{"compound": "the gas-phase dissociation CHF2CH2⁻ (in loosely held pieces) → CH2=CF2 + H⁻", "system": "parent molecule: 2,2-difluoroethyl radical", "method": "ωB97M-V//ωB97X-D3(BJ)", "remark": "not checked against measurements", "energy change on dissociation at 0 K [eV]": 2.61}